Calculated properties

DFT-PBEsol gives Pt2In3 [P-3m1] (-2% uniaxial strain along [11-20]) an average volume per atom of 19.6 Å³ per atom.
DFT-PBEsol predicts that Sr2MgAg4Ga3 [P-4m2, no. 115] has an average volume per atom of 21.8 Å³ per atom.
rVV10 gives Sn3O4 [P2_1/c, no. 14] an average volume per atom of 17.2 Å³ per atom.
N12 gives Ca2AuP [R3m, no. 160] an average volume per atom of 26.0 Å³ per atom.